N12 run on Sr2ZnAsBi [Cmc21] finished: E_form = -0.65 eV atom⁻¹
r²SCAN+D3(BJ) run on ScZr2AgCu2Al3 [Amm2] finished: E_form = -0.42 eV atom⁻¹